Simulation summary

Q: What does DFT (r2SCAN) give for trigonal rubidium aluminium molybdate (RbAlMo2O8) (No. 164)?
A: The E_ST(h⁺) is 0.37 eV and the hole polaron level depth (ε_pol − E_VBM) is 1.27 eV.